Calculated properties

| compound | symmetry | method | energy of formation [eV/atom] |
|---|---|---|---|
| ScBiRu2O6 | C2/m | RPA@r2SCAN | -1.28 |